DFT results

r2SCAN gives NpZn2HgO6 (#2) a mercury electric field gradient (V_zz) of -65.3 ×10²¹ V/m², an asymmetry parameter of the electric field gradient at Hg of 0.12, a Hg quadrupolar coupling constant C_Q (absolute value) of 611 MHz and a highest-frequency Hg NQR line of 306 MHz.

HSE06 predicts that a S substitutional on O (S(O)) in Hf33.33O66.67 glass (remark: this method failed its lab check; a learned potential made the glass) has a standard deviation over sites of the +2/+1 transition level above the valence band edge of 0.61 eV and a standard deviation over sites of the +2/0 transition level above the valence band edge of 0.43 eV.

r2SCAN predicts that Cu2HgSnSe2S2 (Fmm2) has a √⟨u_a²⟩ of Cu at 298 K of 0.143 Å, a square root of the b-axis mean-square displacement of Cu at 298 K of 0.131 Å, a r.m.s. amplitude of thermal vibration of Cu along the c-axis at T = 298 K of 0.146 Å, a √⟨u_a²⟩ of Hg at 298 K of 0.163 Å, a square root of the b-axis mean-square displacement of Hg at 298 K of 0.148 Å and a r.m.s. amplitude of thermal vibration of Hg along the c-axis at T = 298 K of 0.148 Å.

r2SCAN gives Al5AuPtCa (#44) a platinum electric field gradient (V_zz) of -3.07 ×10²¹ V/m² and an asymmetry parameter of the electric field gradient at Pt of 0.58.

r2SCAN+U+rVV10 shifted to the HSE06 gap gives Ti3PoCl7 (#156) a computed absorption onset energy minus bandgap of 0.11 eV, a photon energy hν at the 10 per micron onset of direct absorption of 2.36 eV, an α_direct at λ = 589 nm of 0.00 per μm and a limiting efficiency of a 0.5-micrometre-thick solar cell based on the direct absorption spectrum of 16.4 %.

r2SCAN + SOC gives NbCoRhPd (Pmmm) a magnetocrystalline anisotropy constant of 0.49 MJ/m³ and a magnetic anisotropy ΔE of 0.17 meV per magnetic atom.

r2SCAN with HSE06 band edges predicts that W on Ta's site in M-type LuTaO4 (C2/c) has a 300 K emission peak width (FWHM) for capture of a VBM hole by the 0 charge state of 0.68 eV.

r2SCAN with HSE06 band edges predicts that Nb on Hf's site in HfGeO4 (I41/a) (in the growth that favours it most) has a defect formation energy at mid-gap of 0.27 eV.